When YInCu2Sn2S6 (space group C2, #5) is calculated with HSE06 hybrid DFT (remark: doubtful: it includes the strain energy of another functional's geometry), the energy of mixing from YCuSnS3 and InCuSnS3 in the Ama2 structure is 2.385 meV/atom.